DFT results

* Fm-3m CoSi2(110) on Pnma NdGaO3(100): r²SCAN+rVV10 (remark: this method failed a lab check: work of separation) W_sep 2.06 J m⁻²
* Fm-3m Al(110) on Pm-3m NdCd(110): r²SCAN+rVV10 W_sep 1.94 J m⁻², shortest nearest-neighbor distance across the interface 2.75 Å, ΔΦ (film relative to the substrate) 0.737 eV
* cubic CdSe(100) on top of SrTiN2(001): r²SCAN+rVV10 W_sep 0.860 J m⁻², shortest nearest-neighbor distance across the interface 2.19 Å, interfacial dipole energy 1.93 eV
* BiO2(001) on top of CaO2(001), lattice match 2: r²SCAN+rVV10 W_sep 0.671 J m⁻², shortest nearest-neighbor distance across the interface 2.23 Å, interfacial dipole energy 0.730 eV
* Fm-3m NbN(100) on P63/mmc Cr2AlC(0001): r²SCAN+rVV10 W_sep 3.48 J m⁻², shortest nearest-neighbor distance across the interface 2.09 Å, ΔΦ (film relative to the substrate) -1.72 eV
* TiN(100) on top of BaCu2Se2(100): r²SCAN+rVV10 (remark: this method failed a lab check: work of separation) W_sep 1.26 J m⁻²
* Au(111)/BaO-terminated BaSnO3(001) interface: r²SCAN+rVV10 (remark: this method failed a lab check: a work of adhesion's change between two substrates) W_sep 0.660 J m⁻², W_ad (capped at 2γ_metal) 0.661 J m⁻², contact angle (CA) 117 deg
* IrO2(110) on top of RuO2(110): r²SCAN+rVV10 W_sep 3.81 J m⁻², shortest nearest-neighbor distance across the interface 1.93 Å, ΔΦ (film relative to the substrate) 0.545 eV
* AlInN2(100) [wurtzite (11-20)] on top of Lu2WO6(100): r²SCAN+rVV10 W_sep 1.89 J m⁻², shortest nearest-neighbor distance across the interface 1.79 Å, interfacial dipole energy 0.830 eV
* Pnma IrSi(101) on I4/mmm Ba2ZrO4(001): r²SCAN+rVV10 (remark: this method failed a lab check: work of separation) W_sep 1.52 J m⁻²
* Fd-3m Fe3O4(111) on Pm-3m ThRh3(111): r²SCAN+rVV10 W_sep 3.67 J m⁻², shortest nearest-neighbor distance across the interface 2.35 Å, ΔΦ (film relative to the substrate) -0.253 eV
* Al(111) on top of NbGe2(0001), lattice match 4: r²SCAN+rVV10 W_sep 2.42 J m⁻², shortest nearest-neighbor distance across the interface 2.53 Å, ΔΦ (film relative to the substrate) -0.269 eV